Calculated properties

Q: What does PBEsol give for RhSi (space group C2/m)?
A: The D(E) averaged from about 0.2 eV below to about 0.2 eV above EF is 0.222 states/eV per atom and the Fermi-surface average of vF is 3.907 10⁵ m/s.

Task: estimate the optB88-vdW result for CuIn5 (space group Cmmm) (cell parameters taken from AgIn5).
Answer: D(E) averaged from about 0.2 eV below to about 0.2 eV above EF 0.454 states/eV per atom

Q: What does HSE06 give for Ca5PdAg4 (space group P4/mmm)?
A: The D(E) averaged from about 0.2 eV below to about 0.2 eV above EF is 0.465 states/eV per atom, the shear modulus (VRH average) is 18.64 GPa, the VRH Young's modulus is 48.14 GPa, the c11 is 62.48 GPa, the c12 is 26.04 GPa and the c13 is 28.32 GPa.

Task: estimate the vdW-DF3-opt1 result for Zr5Sn2C3 (space group R-3m).
Answer: D(E) averaged from about 0.2 eV below to about 0.2 eV above EF 0.293 states/eV per atom